First-principles data

harmonic transition-state theory on optB88-vdW//rev-vdW-DF2 gives the reaction CH3C(O)CHCCHC* + O* → CH2C(O)CHCCHC* + OH* on the Ru(0001) surface (remark: the same calculation in rev-vdW-DF2 missed its lab check on barriers; the barrier may be too low, as DFT didn't follow the whole path) a log10 of the forward rate constant in s⁻¹ (200 °C, per site at unit coverages) of -2.6, a log10 of the forward rate constant in s⁻¹ (300 °C, per site at unit coverages) of 0.1, a log10 of the forward rate constant in s⁻¹ (400 °C, per site at unit coverages) of 1.9 and a log10 of the backward rate constant in s⁻¹ (300 °C, per site at unit coverages) of 4.2.
harmonic transition-state theory on rev-vdW-DF2 gives the F-transfer step from adsorbed MoF4 to the Mo(321) surface, MoF4* → MoF3* + F* (remark: this method missed its lab check on barriers) a log10 of the forward rate constant in s⁻¹ (200 °C) of 11.6, a log10 of the forward rate constant in s⁻¹ (300 °C) of 11.9, a log10 of the forward rate constant in s⁻¹ (400 °C) of 12.1 and a log10 of the backward rate constant in s⁻¹ (300 °C, per site at unit coverages) of 5.5.
harmonic transition-state theory on RPBE//rev-vdW-DF2 predicts that the reaction Ir(C2H4)2(acac)* → Ir(CH3C(O)CC(CH3)O)(C2H4)2* + H* on Ir(211) (acac: acetylacetonate) (remark: it probably has a faster way to split) has a log10 of the forward rate constant in s⁻¹ (200 °C) of 8.8, a log10 of the forward rate constant in s⁻¹ (300 °C) of 9.8, a log10 of the forward rate constant in s⁻¹ (400 °C) of 10.5, a log10 of the backward rate constant in s⁻¹ (300 °C, per site at unit coverages) of -4.3 and a log10 of the reaction probability per collision from the gas (300 °C) of -6.1.
harmonic transition-state theory on optB88-vdW//rev-vdW-DF2 gives the reaction RhCl(CO)2* + B* → Rh(CO)2* + BCl* on the Rh(111) surface (remark: the same calculation in rev-vdW-DF2 missed its lab check on barriers) a log10 of the forward rate constant in s⁻¹ (200 °C, per site at unit coverages) of 8.8, a log10 of the forward rate constant in s⁻¹ (300 °C, per site at unit coverages) of 9.5, a log10 of the forward rate constant in s⁻¹ (400 °C, per site at unit coverages) of 10.0 and a log10 of the backward rate constant in s⁻¹ (300 °C, per site at unit coverages) of 5.4.